Calculated properties

formula; system; method; remark; BE(Al 2p3/2) relative to E_vac of the surface prior to adsorption (single-line experimental calibration) [eV]
bare α-Al2O3(0001); "surface Al atom (bonded to 5 O; 1.5 Å below the adsorbate-free surface's top heavy atom) beside intact adsorbed BCl3, coverage 0.73 per nm²"; PBEsol ΔSCF on r2SCAN+rVV10 geometries; "its lab check passed, but had no case like this; its calibration, in a metal, may not carry over; at best metastable, as a reacted form is lower; a bond of the surface opens"; 78.79